compound, symmetry, case, functional, root-mean-square displacement of Rb along one axis at 298 K by PBEsol [Å]
RbCdSb, "P6₃/mmc, no. 194", element: Rb, "PBEsol, harmonic", 0.167